Calculated properties

CdZnGa4S8 in P-4 by r2SCAN => V/N 21.9 A^3/atom
Fe₅Co₆Ga in Immm, #71 by r2SCAN => V/N 11.5 A^3/atom
Ti₅AgAl₄ in P4/mmm, #123 by r2SCAN => V/N 16.2 A^3/atom
Cs₂LaNdSe₄ in P2/m, #10 by r2SCAN+rVV10 => V/N 35.0 A^3/atom